{"formula": "BaCaSi", "sg": "Pnma", "xc": "an independent-particle absorption spectrum (r²SCAN, shifted to HSE06's gap)", "threshold energy hν for an absorption coefficient of 1 per micron [eV]": 0.61, "IPA birefringence Δn(0) in the static limit": 0.142, "polarization-dependent absorption edge shift [eV]": 0.44, "long-wavelength refractive index (IPA)": 3.75, "independent-particle electronic dielectric constant": 14.04, "theoretical maximum solar cell efficiency for a film 50 nm thick [%]": 11.4}
{"formula": "orthorhombic lanthanum dititanate", "sg": "Cmc2_1", "xc": "r²SCAN with independent particles and HSE06's gap, where absorption reaches 1 per μm", "remark": "by direct transitions alone, 0.19 eV above the indirect gap", "threshold energy hν for an absorption coefficient of 1 per micron [eV]": 4.73}
{"formula": "Bi14MoO24", "sg": "P1", "case": "gap: HSE06, wavelength: 589, thickness: 500", "xc": "r²SCAN with independent particles and HSE06's gap, where absorption reaches 1 per μm", "remark": "by direct transitions alone, 0.16 eV above the indirect gap", "threshold energy hν for an absorption coefficient of 1 per micron [eV]": 4.04}
{"formula": "Cu3TaTeSe2S", "sg": "Cm", "xc": "r²SCAN+rVV10 with independent particles and HSE06's gap, where absorption reaches 1 per μm", "remark": "by direct transitions alone, 0.63 eV above the indirect gap", "threshold energy hν for an absorption coefficient of 1 per micron [eV]": 2.77}
{"formula": "Gd3CuO6", "sg": "P-1", "xc": "r²SCAN+U with independent particles and r²SCAN+U's gap, where absorption reaches 1 per μm", "remark": "by direct transitions alone, 0.41 eV above the indirect gap", "threshold energy hν for an absorption coefficient of 1 per micron [eV]": 1.31}
{"formula": "4H-zinc(II) sulfide", "xc": "r²SCAN with independent particles and HSE06's gap, where absorption reaches 1 per μm", "threshold energy hν for an absorption coefficient of 1 per micron [eV]": 3.44}
{"formula": "HfZr2N4", "sg": "Pnma", "xc": "r²SCAN with independent particles and HSE06's gap, where absorption reaches 1 per μm", "remark": "0.33 eV above the gap", "threshold energy hν for an absorption coefficient of 1 per micron [eV]": 2.29}
{"formula": "Ga2SnTe", "sg": "I-42d", "case": "gap: own, wavelength: 589, thickness: 500", "xc": "r²SCAN with independent particles and r²SCANh's gap, where absorption reaches 1 per μm", "threshold energy hν for an absorption coefficient of 1 per micron [eV]": 0.85}
{"formula": "Sr3Al3TaSi2O14", "sg": "P321", "case": "gap: HSE06, wavelength: 470, thickness: 500", "xc": "r²SCAN with independent particles and HSE06's gap, where absorption reaches 1 per μm", "remark": "by direct transitions alone, 0.05 eV above the indirect gap", "threshold energy hν for an absorption coefficient of 1 per micron [eV]": 6.51}
{"formula": "Ba2InSbTe5", "sg": "Pnma", "xc": "r²SCAN+rVV10 with independent particles and HSE06's gap, where absorption reaches 1 per μm", "remark": "by direct transitions alone, 0.34 eV above the indirect gap", "threshold energy hν for an absorption coefficient of 1 per micron [eV]": 1.57}
{"formula": "ordered Mg0.5Hg0.5O", "sg": "R-3m", "xc": "r²SCAN with independent particles and HSE06's gap, where absorption reaches 1 per μm", "remark": "by direct transitions alone, 0.70 eV above the indirect gap", "threshold energy hν for an absorption coefficient of 1 per micron [eV]": 4.00}
{"formula": "Mg2HgCdSe4", "sg": "I-42m", "xc": "r²SCAN+rVV10 with independent particles and HSE06's gap, where absorption reaches 1 per μm", "threshold energy hν for an absorption coefficient of 1 per micron [eV]": 2.02}